Simulation summary

CoV2 [Fm-3m] by optB88-vdW → volume per atom 14.2 Å³/atom
CsCu2Br3 [Cmcm] by MACE-MPA-0 (machine-learned potential) → E_f -0.93 eV/atom